Computed values

Hf2Fe3Si in P63/mmc by PBE => cell volume per atom 14.1 A^3/atom